Computed values

* RuPtAl2 [P4/mmm], neutral Al-on-Ru antisite, 32-atom cell, from the pure elements: HSE06 hybrid DFT (remark: doubtful: it includes the strain energy of another functional's geometry) formation energy E_f 2.9 eV
* Br3Rb2Tl [No. 71], (001)-oriented surface, thickness t = 21.5 Å: DFT (PBEsol) valence band maximum below the vacuum level 4.7 eV
* CaRuO4 [I41/amd], neutral H interstitial, 48-atom cell: RS-DDH theoretical largest eigenvalue gap in the neighborhood of the Fermi level 2.153 eV, theoretical energy gap between occupied and unoccupied states 2.153 eV, net magnetic moment of the simulation cell (spin only) 1 μB, highest spin magnetic moment among all atomic sites 0.910 μB
* AgCdAlTe3 [Cm]: HSE06 hybrid DFT V/N 32 Å³/atom
* TaVIr2Ge2 [Pm], neutral Ir vacancy (site 6 of 8), 48-atom cell, from the pure elements: SevenNet-l3i5 (machine-learned potential) formation energy E_f 2.5 eV
* AlN3SiSr [No. 4], S at the N position (next to 1 Al and 2 Si), 1-in-24 replacement: HSE06 hybrid DFT theoretical largest eigenvalue gap in the neighborhood of the Fermi level 4.208 eV, theoretical energy gap between occupied and unoccupied states 0.000 eV
* Ca2Ir2GaAl [C2/c]: r2SCAN meta-GGA lattice constant a 8.360 angstrom, b-axis lattice constant 13.88 angstrom, cell length c 5.917 angstrom
* In2NiPdSr2 [No. 31]: HSE06 hybrid DFT (remark: doubtful: it includes the strain energy of another functional's geometry) formation energy referenced to the Pnma phases of SrPdIn and SrNiIn 1.605 meV/atom
* MnAgAl2 [P4/mmm], Fe substituting for Mn, 1 in 8: r2SCAN meta-GGA density of states within about 0.4 eV of the Fermi energy 0.337 states/eV per atom, spin polarization around the Fermi energy -9.18 %, net magnetic moment of the simulation cell (spin only) 22.23 μB, highest spin magnetic moment among all atomic sites 3.105 μB
* ordered In0.375Ga0.625P [No. 38], neutral Ga vacancy (site 2 of 3), 32-atom host supercell, chemical potentials taken from the elemental phases: MACE-MPA-0 (machine-learned potential) formation energy E_f 2.6 eV
* CuO4Sn3, 2D form: HSE06 hybrid DFT (remark: doubtful) workfunction 4.7 eV
* Ge2NbSc2Ti [No. 115]: HSE06 hybrid DFT theoretical band gap Eg 0.0 eV